DFT results

According to LAK, Ba2RuNbO6 (P4/mmm) (+2% uniaxial strain along [110]) has a density of states within about 0.2 eV of the Fermi energy of 0.204 states/eV per atom, a spin polarization around the Fermi energy of -82.32 % and a maximum site-projected spin moment of 0.835 Bohr magnetons.